| Formula | System | Theory | Remark | Result |
|---|---|---|---|---|
| α-cristobalite SiO₂(101) surface with 4.9 single silanol groups per nm² | C atom (in C6H18SbSi2Sn; bonded to 3 H and Si; one of 6 alike) of the adsorbed product of the step O-SnCl* + Sb(SiMe3)3 → O-Sn(Sb(SiMe3)2)* + SiMe3Cl (earlier: SnCl2 binds at O-H and loses Cl as HCl), adsorbate coverage of 0.61 per nm² | r2SCAN ΔSCF on r2SCAN+rVV10 geometries | not checked against measurements; the product may have lower forms; less sure, as electrons probably drifted into a level that the hole pulls down | core-level C 1s binding-energy shift (relative to C bonded to 3 H and Si in gaseous Sb(SiMe3)3) -0.17 eV; final-state (screening) part of the C 1s shift (relative to C bonded to 3 H and Si in gaseous Sb(SiMe3)3) -0.50 eV |
| aminated m-HfO₂(001) surface with bridging NH₂ and bridging OH coverages of 3.8 and 3.8 nm⁻², respectively | C atom (bonded to 2 H, O and C) of intact adsorbed EtOH, adsorbate coverage of 0.95 per nm² | PBEsol ΔSCF on r2SCAN+rVV10 geometries | not checked against measurements; the surface is metastable, as it has a lower form | ΔEB(C 1s) relative to gas-phase ethanol (C bonded to 2 H, O and C) -0.66 eV |
| bare Ir(111) | C atom (in C7H9; bonded to 2 H and 2 C) of the adsorbed product of the step Ru(EtCp)2 → Ru(EtCp)* + EtCp*, coverage 0.98 per nm² | PBEsol ΔSCF on r2SCAN+rVV10 geometries | not checked against measurements; the product may have lower forms | core-level C 1s binding-energy shift (relative to C bonded to 2 H and 2 C in gaseous Ru(EtCp)2, after adding the adsorbate-free surface's work function) -0.18 eV |
| SiO2 on 4H-SiC(1-100) | C atom (bonded to 1 C at 1.55 Å and 3 Si at 1.93 to 1.96 Å; bonded to the added C; 1.1 Å into the 4H-SiC from the interface) at interstitial C (charge 0; 0.9 Å into the 4H-SiC from the interface) in a stack | r2SCAN ΔSCF on HSE06 geometries | atoms' shifts narrowly missed their lab check; one small model of the interface; includes a wider rearrangement of the stack; atoms move off their sites | C 1s BE shift vs. the same atom without the defect 0.88 eV |
| clean Cu(100) | C atom (bonded to 2 C and N, and to Cu of the surface) of intact adsorbed aniline, adsorbate coverage of 0.99 per nm² | r2SCAN ΔSCF on r2SCAN+rVV10 geometries | not checked against measurements | core-level C 1s binding-energy shift (relative to C bonded to N and 2 C in gaseous aniline, after adding the adsorbate-free surface's work function) -0.91 eV; initial-state part of the C 1s shift (relative to C bonded to N and 2 C in gaseous aniline, after adding the adsorbate-free surface's work function) 2.34 eV; final-state (screening) part of the C 1s shift (relative to C bonded to N and 2 C in gaseous aniline, after adding the adsorbate-free surface's work function) -3.25 eV |
| amorphous Al2O3 with 7.2 F per nm² | C atom (bonded to 3 H and C) of intact adsorbed Pt(MeCp)Me3, coverage 0.90 per nm² | r2SCAN ΔSCF on r2SCAN+rVV10 geometries | not checked against measurements; one small patch, and a learned potential made the glass; the surface is metastable, as it has a lower form | core-level C 1s binding-energy shift (relative to C bonded to 3 H and C in gaseous Pt(MeCp)Me3) 0.19 eV; initial-state part of the C 1s shift (relative to C bonded to 3 H and C in gaseous Pt(MeCp)Me3) 1.00 eV; final-state (screening) part of the C 1s shift (relative to C bonded to 3 H and C in gaseous Pt(MeCp)Me3) -0.81 eV |
| NH₂/NH-terminated a-Si₃N₄ (4.3 NH₂ nm⁻², 4.3 NH nm⁻²) | C atom (in a molecule with no bond to the surface; bonded to 3 H and Si; one of 2 alike) of intact adsorbed SiMe2(NMe2)2, adsorbate coverage of 0.86 per nm² | HSE06 ΔSCF on r2SCAN+rVV10 geometries | not checked against measurements; one small patch, and a learned potential made the glass; the surface is metastable, as it has a lower form | ΔEb(C 1s) vs. C bound to 3 H and one Si in gaseous (CH3)2Si[N(CH3)2]2 -0.56 eV |
| clean anatase TiO₂(101) | C atom (bonded to 3 H and Ga; one of 3 alike) of intact adsorbed GaMe3, adsorbate coverage of 0.86 per nm² | r2SCAN ΔSCF on r2SCAN+rVV10 geometries | not checked against measurements | C 1s XPS chemical shift vs. gas-phase Ga(CH3)3 (C bonded to 3 H and Ga) -1.24 eV; initial-state effect on the C 1s BE shift relative to the C atom bonded to 3 H and Ga in GaMe3 vapor 0.15 eV; final-state relaxation contribution to the C 1s BE shift with respect to the C atom bonded to 3 H and Ga in the gas-phase TMG molecule -1.39 eV |